According to r2SCAN, monolayer α-In2Se3 (in a form with sixfold metals and the middle anion moved towards a lower metal, on the polar form's lattice) (remark: not checked against measurements) has an E − E_polar of 53.05 meV per 5-atom cell.
At the LDA level, an α-In2Se3-type monolayer of Ga2Se3 (in a form that is polar, but stacked as AbBaC, on its own relaxed lattice) (remark: not checked against measurements; the gap closes away from the polar form, so it's sensitive to the k-mesh) shows an E − E_polar of 12.80 meV per 5-atom cell.
According to PBEsol, an α-In2Se3-type monolayer of In2S3 (at +1% biaxial strain, in a form with sixfold metals and the middle anion moved towards a lower metal, on the polar form's lattice) (remark: not checked against measurements) has an E − E_polar of 0.86 meV per 5-atom cell.
At the HSE06 on r²SCAN+rVV10 geometries level, an α-In2Se3-type monolayer of Ga2S3 (at +1% biaxial strain, in a form with sixfold metals and the middle anion centred (AbCaB), on the polar form's lattice) (remark: not checked against measurements) shows an E − E_polar of 538.55 meV per 5-atom cell.